DFT results

## CH2 adsorbed on Si-terminated IrSi(011) (axes b < a < c) with 7.6 Si per nm² adsorbed beforehand, 1.57 nm² cell
rev-vdW-DF2 results
remark: this method missed its lab check on clean surfaces
formation energy (against CH4(g) and H2(g)): -0.13 eV
change in adsorption energy from the clean surface (positive if weaker): -0.85 eV